| Compound | Space group | Method | Result |
|---|---|---|---|
| CaMg$_7$Ni$_5$ | Imm2 | r2SCAN | unscreened plasma energy of the conduction electrons 3.92 eV; minimum unscreened plasma energy over polarizations 3.16 eV; lowest plasmon excitation energy 11.96 eV; Q$_{LSP}$ (−ε′/ε″) at 633 nm 0.47; solar absorptance at zero transmittance 34 %; visible light transmittance of a 10 nm film 29 % |
| Mg$_2$MoGa$_3$ | Cmcm | r2SCAN | unscreened plasma energy of the conduction electrons 3.74 eV; minimum unscreened plasma energy over polarizations 3.42 eV; lowest plasmon excitation energy 15.10 eV; solar absorptance at zero transmittance 52 %; visible light transmittance of a 10 nm film 24 %; hyperbolic bandwidth 0.00 eV |
| Ca2Rh5AlP2 | P4/mbm | r2SCAN | unscreened plasma energy of the conduction electrons 3.36 eV; minimum unscreened plasma energy over polarizations 1.91 eV; lowest plasmon excitation energy 18.10 eV; solar absorptance at zero transmittance 47 %; visible light transmittance of a 10 nm film 27 %; hyperbolic bandwidth 0.00 eV |
| CeCoCd | Cmcm | r2SCAN | unscreened plasma energy of the conduction electrons 3.60 eV; minimum unscreened plasma energy over polarizations 1.36 eV; lowest plasmon excitation energy 13.09 eV; solar absorptance at zero transmittance 39 %; visible light transmittance of a 10 nm film 15 %; hyperbolic bandwidth 0.12 eV |
| ThCoSiC | P4/nmm | r2SCAN | unscreened plasma energy of the conduction electrons 3.97 eV; minimum unscreened plasma energy over polarizations 3.26 eV; lowest plasmon excitation energy 17.25 eV; solar absorptance at zero transmittance 55 %; visible light transmittance of a 10 nm film 37 %; hyperbolic bandwidth 0.00 eV |
| FeCo2Pt | I-4m2 | r2SCAN | unscreened plasma energy of the conduction electrons 6.26 eV; minimum unscreened plasma energy over polarizations 5.99 eV; Q$_{LSP}$ (−ε′/ε″) at 633 nm 0.23; solar absorptance at zero transmittance 33 %; visible light transmittance of a 10 nm film 18 %; hyperbolic bandwidth 0.00 eV |
| CuAu6Sn | C2/m | r2SCAN | unscreened plasma energy of the conduction electrons 5.98 eV; minimum unscreened plasma energy over polarizations 5.22 eV; lowest plasmon excitation energy 11.21 eV; Q$_{LSP}$ (−ε′/ε″) at 633 nm 1.3; solar absorptance at zero transmittance 25 %; visible light transmittance of a 10 nm film 34 % |
| Rh$_3$In$_2$Sb | Cmcm | r2SCAN | unscreened plasma energy of the conduction electrons 4.23 eV; minimum unscreened plasma energy over polarizations 2.94 eV; lowest plasmon excitation energy 14.23 eV; Q$_{LSP}$ (−ε′/ε″) at 633 nm 0.35; solar absorptance at zero transmittance 40 %; visible light transmittance of a 10 nm film 31 % |
| LiCaSn | P$\bar{6}$m2 | r2SCAN | unscreened plasma energy of the conduction electrons 2.52 eV; minimum unscreened plasma energy over polarizations 2.41 eV; lowest plasmon excitation energy 12.12 eV; solar absorptance at zero transmittance 57 %; visible light transmittance of a 10 nm film 24 %; hyperbolic bandwidth 0.00 eV |
| Rh$_2$CrSn | P4/mmm | r2SCAN | unscreened plasma energy of the conduction electrons 3.71 eV; lowest plasmon excitation energy 14.20 eV; Q$_{LSP}$ (−ε′/ε″) at 633 nm 0.11; solar absorptance at zero transmittance 42 %; visible light transmittance of a 10 nm film 23 %; hyperbolic bandwidth 0.00 eV |
| Ba$_2$SnBi$_4$ | I4/mmm | r²SCAN+rVV10 | unscreened plasma energy of the conduction electrons 5.55 eV; minimum unscreened plasma energy over polarizations 3.33 eV; lowest plasmon excitation energy 10.37 eV; Q$_{LSP}$ (−ε′/ε″) at 633 nm 1.2; solar absorptance at zero transmittance 27 %; visible light transmittance of a 10 nm film 40 % |
| MgIn6Sn2 | P-3m1 | r2SCAN | unscreened plasma energy of the conduction electrons 5.80 eV; minimum unscreened plasma energy over polarizations 3.79 eV; lowest plasmon excitation energy 11.60 eV; Q$_{LSP}$ (−ε′/ε″) at 633 nm 1.9; solar absorptance at zero transmittance 13 %; visible light transmittance of a 10 nm film 12 % |